{"formula": "ScCa2S3", "sg": "P-3m1", "xc": "r²SCAN", "ε′(633 nm)": 0.37, "imaginary permittivity ε″ at 633 nm": 1.4}
{"formula": "In2Pd5Ca", "sg": "I4/mmm", "xc": "r²SCAN", "ε′(633 nm)": -6.9, "imaginary permittivity ε″ at 633 nm": 15}